Relaxed structures from a DFT study of Cu on Al's site at the Sb core of the 30° Shockley partial in AlSb (F-43m)

They can include metastable forms and reference structures, such as a clean host or a free molecule. Learned potentials proposed many of the starting structures, and made any amorphous part.

The defect in the dipole's cell (Al287CuSb288), relaxed in r2SCAN:
576
Lattice="23.3494 -21.4254 1.0394 22.1577 21.4254 -0.9375 0 0 17.4789" pbc="T T T"
Sb 13.612 10.25 -0.396
Al 16.154 11.132 -0.26
Al 31.293 11.144 -0.337
Sb 18.731 6.684 -0.21
Sb 26.311 6.668 -0.179
Al 21.26 7.56 -0.176
Al 28.825 7.555 -0.24
Sb 21.227 10.233 -0.189
Sb 28.79 10.227 -0.246
Al 23.751 11.114 -0.187
Sb 16.181 13.813 -0.232
Al 18.72 14.697 -0.155
Al 26.263 14.67 -0.184
Sb 23.872 3.103 -0.091
Al 18.802 4.012 -0.14
Al 26.386 3.995 -0.118
Sb 23.746 13.787 -0.147
Sb 26.281 17.339 -0.094
Sb 18.789 17.374 -0.06
Al 23.998 0.431 0.039
Al 16.555 0.463 0.044
Al 21.327 18.28 -0.035
Sb 14.093 -0.475 0.122
Al 14.129 -3.154 0.285
Al 29.269 -3.12 0.255
Sb 31.912 -7.566 0.427
Sb 34.463 -3.909 0.419
Al 11.672 -6.835 0.498
Al 34.443 -6.614 0.528
Sb 11.69 -4.197 0.505
Sb 9.131 -7.625 0.629
Al 6.627 -3.195 0.719
Al 37.025 -3.064 0.913
Sb 6.789 -0.55 1.001
Al 4.332 0.452 1.123
Sb 44.9 -0.466 1.178
Al 42.4 0.45 1.239
Sb 4.643 3.113 1.35
Sb 37.195 -0.404 1.371
Al 7.234 3.904 1.482
Sb 7.266 6.618 1.541
Al 37.579 4.083 1.618
Sb 37.619 6.746 1.654
Al 9.798 7.537 1.716
Sb 12.447 3.101 1.838
Sb 35.072 3.261 1.81
Al 32.585 7.624 1.802
Sb 32.566 10.286 1.825
Al 12.344 11.17 1.766
Sb 10.308 -0.541 1.871
Sb 14.917 6.692 1.871
Sb 30.094 6.68 1.937
Sb 17.431 10.249 1.938
Al 27.53 11.113 1.948
Al 14.972 4.016 1.953
Al 30.159 4.003 2.004
Sb 22.528 6.67 2.018
Al 17.452 7.573 1.961
Al 25.048 7.555 2.007
Sb 25.013 10.228 1.995
Al 19.964 11.129 1.994
Sb 19.974 13.806 2.033
Sb 27.52 13.785 1.983
Al 22.501 14.694 2.049
Sb 32.741 -0.452 2.12
Sb 20.076 3.115 2.069
Sb 27.653 3.106 2.07
Al 22.599 3.997 2.082
Sb 22.551 17.37 2.144
Al 25.072 18.276 2.119
Sb 25.301 -0.462 2.219
Al 20.231 0.447 2.24
Al 27.812 0.433 2.182
Al 12.749 0.464 2.219
Sb 17.721 -0.446 2.284
Sb 20.407 -18.296 2.401
Al 22.93 -17.396 2.369
Sb 22.997 -14.72 2.449
Sb 22.926 -4.017 2.374
Al 17.869 -3.119 2.396
Al 25.449 -3.133 2.381
Al 17.973 -13.803 2.507
Al 25.528 -13.834 2.467
Sb 25.55 -11.155 2.491
Sb 17.976 -11.132 2.53
Al 28.085 -10.274 2.541
Al 20.494 -10.248 2.485
Sb 20.468 -7.575 2.463
Sb 28.075 -7.593 2.505
Al 15.415 -6.696 2.54
Al 22.99 -6.691 2.45
Sb 15.367 -4.021 2.484
Sb 30.564 -4.014 2.482
Al 33.09 -3.077 2.535
Al 30.606 -6.692 2.586
Al 10.347 -3.168 2.58
Al 35.055 0.721 2.619
Sb 33.168 -11.188 2.697
Al 12.932 -10.277 2.668
Sb 12.914 -7.612 2.698
Sb 35.715 -7.556 2.744
Al 7.869 -6.747 2.826
Sb 7.87 -4.082 2.884
Al 38.264 -6.7 2.983
Cu 8.164 0.457 2.963
Sb 38.323 -4.02 3.073
Al 40.885 -3.142 3.173
Sb 3.074 -0.47 3.266
Al 0.584 0.457 3.312
Sb 41.152 -0.473 3.405
Al 38.654 0.402 3.508
Sb 8.573 2.926 3.662
Sb 38.804 3.104 3.752
Sb 11.089 6.624 3.928
Al 36.366 7.617 3.859
Al 11.072 3.918 3.964
Al 33.869 4.182 4.005
Sb 33.828 6.822 3.993
Al 13.617 7.561 4.035
Sb 13.616 10.255 3.976
Al 31.306 11.148 4.029
Al 28.833 7.568 4.127
Sb 28.797 10.242 4.123
Al 16.154 11.141 4.112
Sb 16.173 13.824 4.143
Sb 16.256 3.12 4.179
Sb 31.426 3.108 4.176
Al 18.791 4.002 4.235
Al 26.387 3.996 4.249
Sb 18.726 6.678 4.162
Sb 26.32 6.671 4.188
Al 21.257 7.56 4.196
Sb 21.232 10.237 4.179
Al 23.757 11.127 4.183
Sb 23.765 13.805 4.22
Al 18.712 14.701 4.222
Al 26.285 14.702 4.18
Al 31.52 0.41 4.33
Sb 23.876 3.107 4.275
Sb 18.768 17.377 4.323
Sb 26.344 17.385 4.269
Al 21.303 18.281 4.343
Sb 21.531 -0.454 4.413
Sb 29.02 -0.463 4.412
Al 24.037 0.436 4.395
Al 16.382 0.454 4.427
Al 21.656 -3.126 4.549
Sb 13.843 -0.457 4.522
Sb 24.174 -18.293 4.55
Al 19.148 -17.398 4.602
Al 26.72 -17.406 4.573
Al 21.735 -13.825 4.64
Sb 24.259 -7.584 4.644
Al 19.206 -6.689 4.649
Sb 19.145 -4.016 4.577
Sb 26.73 -4.029 4.589
Al 29.255 -3.126 4.632
Sb 19.215 -14.718 4.675
Sb 26.79 -14.725 4.654
Al 29.334 -13.849 4.726
Sb 29.366 -11.159 4.738
Sb 21.751 -11.147 4.668
Al 24.277 -10.26 4.669
Al 16.718 -10.249 4.725
Sb 16.693 -7.58 4.709
Al 26.789 -6.704 4.675
Al 14.078 -3.124 4.651
Sb 14.211 -11.152 4.82
Sb 31.916 -7.561 4.795
Sb 11.559 -3.958 4.839
Sb 34.482 -3.907 4.783
Al 31.903 -10.258 4.855
Al 11.612 -6.662 4.852
Al 34.451 -6.613 4.894
Sb 9.124 -7.605 4.998
Al 6.686 -3.073 5.08
Sb 6.97 -0.372 5.109
Al 35.115 0.72 5.235
Al 37.065 -3.097 5.263
Al 4.441 0.444 5.416
Sb 44.818 -0.462 5.573
Al 42.321 0.451 5.647
Sb 37.43 -0.47 5.72
Sb 4.656 3.123 5.704
Al 7.235 3.976 5.747
Sb 7.261 6.669 5.871
Al 37.607 4.085 5.956
Sb 37.629 6.747 6.022
Sb 35.116 3.238 6.133
Al 9.802 7.549 6.072
Al 12.346 11.177 6.135
Sb 12.412 3.062 6.226
Sb 14.905 6.671 6.247
Al 32.58 7.634 6.204
Sb 32.564 10.294 6.206
Al 14.952 3.988 6.337
Al 30.149 4.008 6.342
Sb 30.089 6.685 6.306
Al 17.443 7.562 6.332
Sb 17.429 10.241 6.305
Al 27.53 11.116 6.317
Sb 20.083 3.115 6.435
Sb 27.645 3.107 6.44
Sb 22.531 6.671 6.385
Al 25.051 7.556 6.372
Sb 25.013 10.23 6.363
Al 19.963 11.125 6.362
Sb 19.98 13.802 6.398
Sb 27.513 13.789 6.355
Al 22.507 14.697 6.414
Sb 32.96 -0.392 6.473
Al 22.605 3.998 6.45
Sb 22.564 17.373 6.502
Al 25.085 18.287 6.469
Sb 17.745 -0.451 6.577
Sb 25.27 -0.466 6.61
Al 20.25 0.446 6.569
Al 27.77 0.433 6.582
Al 22.912 -17.39 6.741
Sb 22.923 -4.019 6.749
Al 17.868 -3.123 6.746
Sb 20.386 -18.295 6.775
Sb 22.99 -14.714 6.82
Al 25.521 -13.823 6.833
Sb 20.467 -7.575 6.838
Al 22.988 -6.692 6.823
Sb 15.365 -4.03 6.816
Sb 30.59 -3.991 6.846
Al 25.444 -3.136 6.755
Al 12.653 0.438 6.779
Al 17.98 -13.8 6.874
Sb 17.978 -11.13 6.904
Sb 25.55 -11.145 6.858
Al 28.086 -10.263 6.91
Al 20.495 -10.248 6.857
Sb 28.084 -7.58 6.874
Al 15.419 -6.702 6.892
Al 33.122 -3.042 6.892
Al 12.931 -10.276 6.999
Sb 12.913 -7.612 6.981
Al 30.618 -6.675 6.953
Sb 33.17 -11.179 7.065
Sb 35.711 -7.551 7.118
Al 7.854 -6.727 7.19
Al 10.367 -3.253 7.157
Sb 7.846 -4.053 7.263
Al 38.258 -6.694 7.365
Sb 38.304 -4.013 7.472
Al 7.963 0.501 7.488
Al 40.863 -3.131 7.557
Sb 3.107 -0.456 7.559
Al 0.617 0.461 7.633
Sb 10.347 -0.639 7.773
Sb 41.055 -0.454 7.829
Al 38.551 0.479 7.969
Sb 8.467 3.109 7.987
Sb 38.786 3.154 8.138
Al 36.363 7.622 8.223
Al 11.059 3.927 8.332
Al 33.869 4.059 8.348
Sb 11.069 6.627 8.298
Sb 33.854 6.731 8.349
Sb 13.613 10.253 8.344
Al 13.607 7.559 8.403
Al 31.287 11.156 8.393
Sb 16.282 3.117 8.547
Sb 31.392 3.134 8.534
Sb 18.733 6.685 8.53
Al 28.825 7.556 8.498
Sb 28.789 10.23 8.491
Al 16.155 11.133 8.48
Sb 16.182 13.815 8.508
Al 31.607 0.471 8.617
Sb 23.872 3.103 8.648
Al 18.804 4.013 8.602
Al 26.386 3.995 8.621
Sb 26.311 6.669 8.56
Al 21.262 7.564 8.565
Sb 21.231 10.238 8.55
Al 23.755 11.123 8.553
Sb 23.754 13.799 8.592
Al 18.721 14.699 8.585
Al 26.271 14.692 8.555
Sb 26.297 17.367 8.639
Sb 29.098 -0.453 8.746
Sb 18.789 17.376 8.68
Al 21.326 18.283 8.705
Sb 14.107 -0.484 8.85
Sb 21.484 -0.454 8.791
Al 23.998 0.43 8.777
Al 16.565 0.459 8.775
Sb 24.179 -18.288 8.907
Al 26.719 -17.389 8.919
Sb 19.126 -4.013 8.946
Al 21.642 -3.126 8.919
Al 19.146 -17.391 8.98
Sb 19.214 -14.712 9.049
Sb 26.79 -14.713 9.015
Al 21.734 -13.821 9.013
Sb 21.755 -11.144 9.039
Al 24.28 -10.258 9.041
Sb 24.265 -7.581 9.014
Al 19.192 -6.687 9.019
Al 26.795 -6.698 9.043
Sb 26.741 -4.02 8.957
Al 14.134 -3.163 9.019
Al 29.27 -3.12 8.995
Al 29.336 -13.846 9.087
Sb 29.365 -11.158 9.105
Al 16.707 -10.251 9.095
Sb 16.676 -7.578 9.08
Sb 14.189 -11.131 9.185
Al 31.902 -10.256 9.224
Sb 31.913 -7.56 9.166
Al 11.678 -6.855 9.218
Sb 11.7 -4.225 9.214
Sb 34.465 -3.906 9.159
Al 34.445 -6.611 9.267
Sb 9.124 -7.608 9.353
Al 6.637 -3.132 9.484
Sb 6.695 -0.442 9.644
Al 37.027 -3.062 9.654
Al 4.247 0.487 9.803
Sb 44.891 -0.462 9.92
Al 42.396 0.451 9.982
Sb 37.203 -0.403 10.117
Sb 4.61 3.143 10.077
Al 7.181 4.008 10.159
Sb 7.242 6.688 10.255
Al 37.58 4.085 10.359
Sb 37.619 6.749 10.395
Al 9.794 7.549 10.449
Sb 35.074 3.261 10.55
Al 32.584 7.624 10.536
Al 12.345 11.175 10.505
Sb 12.444 3.079 10.568
Sb 14.914 6.686 10.611
Sb 32.564 10.286 10.553
Sb 10.426 -0.658 10.704
Al 14.971 4.008 10.694
Al 30.159 4.002 10.742
Sb 30.094 6.679 10.674
Al 17.45 7.57 10.701
Al 25.048 7.555 10.746
Sb 17.43 10.248 10.677
Sb 25.013 10.229 10.734
Al 19.964 11.13 10.733
Al 27.53 11.114 10.686
Sb 27.52 13.785 10.719
Sb 20.079 3.114 10.809
Sb 27.654 3.105 10.809
Al 22.601 3.997 10.822
Sb 22.528 6.67 10.757
Sb 19.977 13.807 10.772
Al 22.504 14.696 10.788
Sb 32.744 -0.451 10.86
Al 27.81 0.432 10.92
Sb 22.558 17.373 10.881
Al 25.08 18.279 10.853
Sb 25.299 -0.464 10.958
Sb 17.73 -0.449 11.018
Al 12.815 0.45 10.969
Al 20.237 0.445 10.977
Sb 20.402 -18.295 11.14
Al 22.923 -17.39 11.106
Sb 22.925 -4.018 11.113
Al 17.873 -3.122 11.133
Al 25.449 -3.136 11.122
Sb 22.995 -14.715 11.189
Al 17.974 -13.802 11.248
Al 25.524 -13.826 11.204
Sb 25.549 -11.149 11.23
Al 20.494 -10.249 11.226
Sb 20.468 -7.575 11.203
Sb 28.075 -7.589 11.245
Al 22.99 -6.692 11.19
Sb 15.372 -4.029 11.219
Sb 30.564 -4.012 11.222
Sb 17.975 -11.131 11.271
Al 28.083 -10.269 11.28
Al 15.417 -6.703 11.276
Al 30.606 -6.69 11.326
Al 10.393 -3.272 11.329
Al 33.091 -3.075 11.275
Sb 33.168 -11.179 11.436
Al 12.933 -10.285 11.402
Sb 12.917 -7.623 11.427
Al 35.059 0.721 11.361
Sb 35.716 -7.553 11.484
Al 7.87 -6.749 11.562
Sb 7.88 -4.085 11.615
Al 38.266 -6.698 11.723
Al 8.158 0.461 11.728
Sb 38.326 -4.018 11.815
Al 40.889 -3.141 11.914
Sb 3.076 -0.465 11.994
Al 0.588 0.459 12.052
Sb 41.163 -0.472 12.156
Al 38.662 0.404 12.256
Sb 8.506 3.077 12.326
Sb 38.805 3.106 12.494
Al 36.364 7.62 12.6
Al 11.083 3.913 12.689
Al 33.868 4.184 12.744
Sb 11.078 6.617 12.662
Sb 33.826 6.825 12.73
Sb 13.613 10.251 12.715
Al 13.612 7.556 12.772
Al 31.308 11.136 12.762
Sb 16.258 3.116 12.918
Sb 31.426 3.108 12.915
Sb 18.726 6.677 12.901
Sb 26.319 6.668 12.927
Al 21.256 7.559 12.935
Al 28.832 7.565 12.864
Sb 21.23 10.235 12.919
Sb 28.796 10.237 12.86
Al 16.152 11.139 12.851
Al 23.755 11.123 12.923
Sb 16.173 13.823 12.883
Al 26.285 14.69 12.923
Sb 23.876 3.104 13.015
Al 18.793 4.002 12.974
Al 26.387 3.994 12.988
Sb 23.764 13.8 12.96
Al 18.714 14.701 12.961
Sb 26.339 17.368 13.003
Al 24.036 0.434 13.135
Al 31.52 0.411 13.069
Sb 18.774 17.378 13.063
Al 21.312 18.281 13.081
Sb 21.531 -0.456 13.154
Sb 29.019 -0.463 13.151
Al 16.41 0.451 13.171
Sb 24.169 -18.29 13.287
Al 19.15 -17.398 13.344
Al 26.707 -17.388 13.309
Sb 19.144 -4.017 13.318
Sb 26.73 -4.031 13.331
Al 21.656 -3.127 13.289
Sb 13.885 -0.469 13.27
Sb 19.217 -14.718 13.418
Sb 26.785 -14.713 13.395
Al 21.737 -13.825 13.384
Sb 21.752 -11.147 13.41
Al 24.279 -10.262 13.413
Sb 24.259 -7.585 13.386
Al 19.204 -6.689 13.389
Al 26.79 -6.708 13.418
Al 14.096 -3.139 13.394
Al 29.255 -3.126 13.372
Al 29.327 -13.833 13.471
Sb 29.364 -11.149 13.482
Al 16.717 -10.25 13.466
Sb 16.691 -7.58 13.451
Sb 31.917 -7.558 13.535
Sb 34.483 -3.905 13.523
Sb 14.208 -11.147 13.562
Al 31.903 -10.254 13.596
Al 11.625 -6.697 13.595
Al 34.451 -6.611 13.634
Sb 11.59 -4.005 13.593
Sb 9.13 -7.624 13.726
Al 6.703 -3.158 13.85
Al 37.066 -3.096 14.002
Sb 6.963 -0.479 13.97
Al 35.115 0.722 13.977
Al 4.449 0.45 14.129
Sb 44.85 -0.464 14.328
Al 42.342 0.449 14.399
Sb 4.647 3.121 14.435
Sb 37.429 -0.47 14.461
Al 7.209 3.983 14.519
Sb 7.257 6.668 14.613
Al 37.606 4.087 14.697
Sb 37.628 6.749 14.763
Al 9.801 7.545 14.814
Sb 35.115 3.241 14.873
Al 32.579 7.633 14.943
Sb 32.563 10.292 14.945
Al 12.344 11.175 14.874
Sb 12.405 3.058 14.96
Sb 14.902 6.669 14.985
Sb 30.088 6.685 15.045
Sb 17.427 10.24 15.044
Al 14.949 3.986 15.071
Al 30.148 4.008 15.081
Sb 22.529 6.668 15.124
Al 17.441 7.56 15.071
Al 25.05 7.551 15.111
Sb 25.011 10.223 15.102
Al 19.962 11.123 15.101
Al 27.528 11.104 15.057
Sb 19.981 13.801 15.138
Sb 27.513 13.773 15.095
Sb 32.959 -0.391 15.213
Sb 20.083 3.114 15.175
Sb 27.645 3.106 15.179
Al 22.604 3.996 15.189
Al 22.509 14.694 15.153
Sb 22.57 17.372 15.242
Al 25.097 18.277 15.207
Sb 17.75 -0.452 15.329
Al 20.253 0.445 15.314
Al 27.769 0.433 15.322
Sb 25.269 -0.466 15.35
Sb 20.392 -18.296 15.517
Al 22.919 -17.395 15.486
Sb 22.922 -4.019 15.49
Al 17.872 -3.123 15.491
Al 25.444 -3.136 15.495
Al 12.676 0.435 15.502
Sb 22.994 -14.718 15.564
Al 17.979 -13.799 15.615
Al 25.525 -13.827 15.583
Sb 17.976 -11.129 15.645
Sb 25.553 -11.148 15.604
Al 20.494 -10.248 15.599
Sb 20.465 -7.574 15.579
Sb 28.086 -7.587 15.619
Al 15.42 -6.703 15.637
Al 22.987 -6.693 15.564
Sb 15.37 -4.03 15.568
Sb 30.589 -3.991 15.586
Al 33.121 -3.042 15.631
Al 12.93 -10.276 15.748
Al 28.09 -10.272 15.662
Sb 12.913 -7.611 15.741
Al 30.618 -6.676 15.694
Sb 33.169 -11.183 15.803
Sb 35.711 -7.553 15.856
Al 7.868 -6.782 15.935
Al 10.376 -3.29 15.891
Sb 7.868 -4.129 16.011
Al 38.258 -6.695 16.104
Sb 38.305 -4.013 16.211
Al 40.865 -3.132 16.296
Sb 3.19 -0.47 16.317
Al 7.999 0.445 16.308
Sb 10.382 -0.671 16.443
Al 0.669 0.449 16.394
Sb 41.058 -0.456 16.568
Al 38.552 0.479 16.708
Sb 8.471 3.074 16.727
Sb 38.787 3.153 16.877
Sb 11.068 6.62 17.036
Al 36.361 7.623 16.966
Al 11.059 3.917 17.078
Al 33.867 4.061 17.088
Sb 33.852 6.733 17.091
Al 13.605 7.556 17.142
Sb 16.278 3.12 17.284
Sb 31.391 3.135 17.274
Al 31.605 0.471 17.356
Sb 21.485 -0.453 17.535
Sb 29.097 -0.453 17.485
Sb 24.193 -18.298 17.652
Al 19.149 -17.392 17.721
Al 26.736 -17.41 17.676
Sb 19.127 -4.012 17.69
Sb 26.741 -4.021 17.697
Al 21.642 -3.125 17.66
Sb 19.214 -14.714 17.788
Sb 26.799 -14.731 17.763
Al 21.735 -13.823 17.754
Sb 21.755 -11.146 17.779
Al 24.281 -10.259 17.783
Al 16.706 -10.249 17.837
Sb 16.676 -7.576 17.824
Sb 24.265 -7.582 17.754
Al 19.192 -6.686 17.76
Al 26.795 -6.698 17.784
Al 29.35 -13.88 17.852
Sb 29.371 -11.183 17.858
Sb 14.188 -11.131 17.931
Al 31.902 -10.264 17.966
